Zn3Zr2 (Cmcm, no. 63), (001) slab, 8.4 Å film | r²SCAN | density of electronic states g(E) within roughly 0.2 eV on either side of the Fermi level 1.120 states/eV per atom
Sn2SiGe2 (C2/m) | GGA-PBEsol | density of electronic states g(E) within roughly 0.2 eV on either side of the Fermi level 0.504 states/eV per atom
Ag2CaLi2As2 (R-3m, no. 166) | r²SCAN | density of electronic states g(E) within roughly 0.2 eV on either side of the Fermi level 0.072 states/eV per atom
PbSr2Ge2 (Cmmm, no. 65) | rev-vdW-DF2 | density of electronic states g(E) within roughly 0.2 eV on either side of the Fermi level 0.398 states/eV per atom